Simulation summary

With r2SCAN+rVV10, we obtain for Rb2NaAcCl6 (space group P2_1/c) an enthalpy of formation of -2.49 eV/atom.